DFT-r2SCAN run on Zn2MnBa2As2O2 (I4/mmm, tetragonal), (001) biaxial strain, ε = +0.5% finished: minimum optical phonon frequency ω_min at the Γ point (imaginary modes negative) = 60.92 cm^-1
DFT-r2SCAN run on Bi2SeO6 (Ccce, orthorhombic) finished: minimum optical phonon frequency ω_min at the Γ point (imaginary modes negative) = 36.72 cm^-1, mean clamped-ion dielectric constant = 5.096, mean long-wavelength refractive index = 2.257
N12 run on ordered Al0.6Ga0.4P0.2As0.8 (Imm2, orthorhombic), at p = 2 GPa finished: minimum optical phonon frequency ω_min at the Γ point (imaginary modes negative) = 62.13 cm^-1
DFT-PBEsol run on Mg3CdO2S2 (C2), on the lattice of Mg3ZnO2S2 finished: minimum optical phonon frequency ω_min at the Γ point (imaginary modes negative) = 78.23 cm^-1, mean clamped-ion dielectric constant = 4.581, mean long-wavelength refractive index = 2.140
DFT-PBEsol run on ZnLuLaCa (I4/mmm, tetragonal) finished: minimum optical phonon frequency ω_min at the Γ point (imaginary modes negative) = 54.84 cm^-1
DFT-PBEsol run on RhTa5 (P4/mmm, tetragonal), (001) biaxial strain, ε = -1% finished: minimum optical phonon frequency ω_min at the Γ point (imaginary modes negative) = 75.58 cm^-1
DFT-PBEsol run on ZrTi2CdIn2 (I4/mmm) finished: minimum optical phonon frequency ω_min at the Γ point (imaginary modes negative) = 75.51 cm^-1
DFT-r2SCAN run on MgCa2NAs (P4/mmm, tetragonal) finished: minimum optical phonon frequency ω_min at the Γ point (imaginary modes negative) = 39.00 cm^-1
HISS run on ordered Ba2LaAl0.5In0.5O (I4/mmm, tetragonal) finished: minimum optical phonon frequency ω_min at the Γ point (imaginary modes negative) = -105.5 cm^-1
DFT-PBEsol run on ordered Cd0.25Zn0.75S0.5Te0.5 (Pm, monoclinic) finished: minimum optical phonon frequency ω_min at the Γ point (imaginary modes negative) = 41.62 cm^-1
SevenNet-l3i5 (machine-learned potential) run on ordered Cd0.4Hg0.6Te (R3m, rhombohedral), (0001) biaxial strain, ε = -3% finished: minimum optical phonon frequency ω_min at the Γ point (imaginary modes negative) = 16.22 cm^-1
DFT-r2SCAN run on NbGe2 (P6222, hexagonal) finished: minimum optical phonon frequency ω_min at the Γ point (imaginary modes negative) = 101.0 cm^-1
SG4 run on ordered In0.5Al0.5Se (C2/c, monoclinic) finished: minimum optical phonon frequency ω_min at the Γ point (imaginary modes negative) = -34.28 cm^-1
PET-OMAD-S (machine-learned potential) run on Ru2SrO6 (P-31m, trigonal), [1-100]–[0001] shear strain: +1.5% finished: minimum optical phonon frequency ω_min at the Γ point (imaginary modes negative) = 121.3 cm^-1
SevenNet-l3i5+D3(BJ) (machine-learned potential) run on Al2Cd2Se5 (P-3m1, trigonal) finished: minimum optical phonon frequency ω_min at the Γ point (imaginary modes negative) = 34.70 cm^-1
DFT-PBEsol run on ordered GaP0.2As0.8 (R3m, rhombohedral) finished: minimum optical phonon frequency ω_min at the Γ point (imaginary modes negative) = 44.44 cm^-1